DFT results

Calculations on F1 Na1 Nb4 O5 (P4/mmm) (under biaxial strain of -1% in the (001) plane) with DFT (r2SCAN) yield a strain perpendicular to the (001) plane of 0.561 %.